[r2SCAN+rVV10] LiMg14Sn (Amm2): density of states within about 0.4 eV of the Fermi level = 0.367 states/eV per atom
[PBEsol] Sc4IrCuZn2 (R-3m), substitutional Zr on the Sc site (ZrSc) (next to 1 Cu, 3 Ir and 4 Zn), 1-in-16 replacement (remark: doubtful: the average over energy may be far from the value at the Fermi level itself, and can even change the other way): density of states within about 0.4 eV of the Fermi level = 0.671 states/eV per atom
[PBEsol] TiTaVN3 (C2): density of states within about 0.4 eV of the Fermi level = 0.570 states/eV per atom
[LDA] Zr6CN3 (R3), substitutional S on the N site (SN) (site 1 of 3), 1-in-9 replacement: density of states within about 0.4 eV of the Fermi level = 0.524 states/eV per atom
[r2SCAN] NbRuCuAl (Pmmm): density of states within about 0.4 eV of the Fermi level = 0.486 states/eV per atom
[r2SCAN] FeCo2Ni (Cmmm), substitutional Al on the Ni site (AlNi), 25% Al substitution: density of states within about 0.4 eV of the Fermi level = 0.869 states/eV per atom, spin polarisation near the Fermi level = -65.88 %, net spin moment of the cell = 27.34 μB, largest spin moment on one atom = 2.916 μB
[PBEsol] CsNa4Ba (P-6m2): density of states within about 0.4 eV of the Fermi level = 0.761 states/eV per atom
[PBE] HfTi3C2N2 (Pm), substitutional Zr on the Ti site (ZrTi) (site 3 of 3), 1-in-12 replacement: density of states within about 0.4 eV of the Fermi level = 0.311 states/eV per atom
[r2SCAN] Ti3HfCN3 (R3m), neutral N vacancy (site 3 of 3), under +4.5% of biaxial strain in the (0001) plane, 32-atom cell: density of states within about 0.4 eV of the Fermi level = 0.369 states/eV per atom
[PBE] Zr3Cu4Si2 (P31m), substitutional As on the Si site (AsSi), 1-in-6 replacement: density of states within about 0.4 eV of the Fermi level = 0.420 states/eV per atom
[PBE] Mn2FeCoPd2Ni10 (I4/mmm): density of states within about 0.4 eV of the Fermi level = 0.937 states/eV per atom, spin polarisation near the Fermi level = -43.60 %, largest spin moment on one atom = 3.444 μB
[LDA] Zr4C3N (R-3m), neutral C vacancy (VC) (site 2 of 2), 32-atom host supercell: density of states within about 0.4 eV of the Fermi level = 0.243 states/eV per atom
[PBEsol] CrMoCN (P-6m2), neutral Mo vacancy, 32-atom cell: density of states within about 0.4 eV of the Fermi level = 0.378 states/eV per atom
[r2SCAN] NbW2MoSe8 (P-6m2): density of states within about 0.4 eV of the Fermi level = 0.222 states/eV per atom
[r2SCAN] D022 NbAl3 (I4/mmm), Mn substituting for Nb, 20% Mn: density of states within about 0.4 eV of the Fermi level = 0.159 states/eV per atom, spin polarisation near the Fermi level = -8.25 %, net spin moment of the cell = 2.224 μB, largest spin moment on one atom = 2.814 μB
[LDA] Zr3TiC4 (Pm-3m), neutral Ti-on-Zr antisite, 32-atom cell: density of states within about 0.4 eV of the Fermi level = 0.170 states/eV per atom
[WC] Pd, Cu at a substitutional site (CuPd), 6.25% Cu substitution (remark: doubtful): density of states within about 0.4 eV of the Fermi level = 1.520 states/eV per atom
[TPSS] MnCrFe8B4Si2 (I4/m): density of states within about 0.4 eV of the Fermi level = 0.804 states/eV per atom, spin polarisation near the Fermi level = -15.32 %, largest spin moment on one atom = 2.084 μB
[revTPSS] Li3Sb (Pm-3m): density of states within about 0.4 eV of the Fermi level = 0.412 states/eV per atom
[r2SCAN] W2GeSi3 (Cmmm), neutral W vacancy (next to 10 Si), 24-atom cell: density of states within about 0.4 eV of the Fermi level = 0.211 states/eV per atom
[PBE+D3(BJ)] VNbS4 (P-6m2), neutral S vacancy (next to 3 V), 24-atom cell: density of states within about 0.4 eV of the Fermi level = 0.600 states/eV per atom, net spin moment of the cell = 0.004 μB, largest spin moment on one atom = 0.001 μB
[PBE] PtAsCu6 (Fm-3m), substitutional Hg on the Pt site (HgPt), 1-in-4 replacement: density of states within about 0.4 eV of the Fermi level = 0.375 states/eV per atom
[r2SCAN] α-TiBr3, neutral O in an interstitial position (O_{i}), 32-atom host supercell (remark: doubtful: the average over energy may be far from the value at the Fermi level itself, and can even change the other way): density of states within about 0.4 eV of the Fermi level = 0.302 states/eV per atom
[r2SCAN] Laves phase KBi2, neutral Bi vacancy (VBi), 24-atom host supercell (remark: doubtful: the k-mesh, or the interpolation on it, may be too coarse): density of states within about 0.4 eV of the Fermi level = 0.270 states/eV per atom
[PBE] YAlSi (Cmcm), neutral Si vacancy (VSi), 36-atom host supercell: density of states within about 0.4 eV of the Fermi level = 0.337 states/eV per atom
[r2SCAN+rVV10] WMoTe4 (Pmn2_1): density of states within about 0.4 eV of the Fermi level = 0.249 states/eV per atom
[RPBE] Pd2Co3 (C2/m): density of states within about 0.4 eV of the Fermi level = 1.033 states/eV per atom, spin polarisation near the Fermi level = -69.24 %, largest spin moment on one atom = 1.886 μB
[RPBE] TiNi2Al3 (P-3m1), neutral Al-on-Ni antisite defect (AlNi), 24-atom host supercell: density of states within about 0.4 eV of the Fermi level = 0.690 states/eV per atom
[PBE] rock-salt ZrN (Fm-3m), neutral H interstitial, 32-atom cell: density of states within about 0.4 eV of the Fermi level = 0.298 states/eV per atom
[rSCAN] W3Fe3Ge2 (Pmmm): density of states within about 0.4 eV of the Fermi level = 0.569 states/eV per atom, spin polarisation near the Fermi level = -6.92 %, largest spin moment on one atom = 2.724 μB
[RPBE] TiSe2, Hf substituting for Ti in a sheet, 1 in 12: density of states within about 0.4 eV of the Fermi level = 0.255 states/eV per atom
[PBEsol] Ti4CN (Cmmm), substitutional W on the Ti site (WTi) (next to 2 C and 1 N), 1-in-16 replacement: density of states within about 0.4 eV of the Fermi level = 0.530 states/eV per atom